Calculated properties

1. near-interfacial H_i defect in an a-Y₂O₃/a-SiO₂ stack, distance to interface 1 = 1.3 Å, in a-SiO₂, CN(O) = 1 at q = +1, CN(Si) = 1 at q = -1: HISS (remark: one site in one model; a metastable level in HSE06; includes a wider rearrangement of the stack; not converged with the cell's size; the same calculation in HSE06 missed its lab check) Et − Ev (0/-1), a-Y₂O₃ 1.31 eV